Calculated properties

With r2SCAN+rVV10, we obtain for Y3MgIn4Te8 in R-3m an electronic density of states at the Fermi level N(EF) of 0.21 per eV per atom.
Calculations on SrRh2Cu4 in I4/mmm with DFT-r2SCAN yield an electronic density of states at the Fermi level N(EF) of 0.50 per eV per atom.
Calculations on Pt3Cu2Ag in P-3m1 with DFT-r2SCAN yield an electronic density of states at the Fermi level N(EF) of 0.39 per eV per atom.
Calculations on CaAu2Zn2 in P4/nmm with DFT-r2SCAN yield an electronic density of states at the Fermi level N(EF) of 0.36 per eV per atom.